Calculated properties

BaNi2P2 (I4/mmm, no. 139), (1 0 0) surface, 4.0 Å film
functional: DFT-PBE
specific surface energy: 0.72 J/m²